[rev-vdW-DF2//r2SCAN+rVV10] amorphous HfO2 with 6.7 OH per nm², reaction O-H* + Hf(NMe2)4 → O-Hf(NMe2)3* + HNMe2 (Hf(NMe2)4 = tetrakis(dimethylamido)hafnium) at a full inhibitor layer of 1,2-ethanedithiol (bound by ethanedithiol + OH* → C2H5S2* + H2O; 3.3 per nm²), less one molecule per cell,, 1.19 nm² cell (remark: not checked against measurements; one patch of a glass that a learned potential made): E(adsorbed products) − E(separated reactants) = -1.24 eV, net reaction energy with reactants and products at infinite separation = -1.26 eV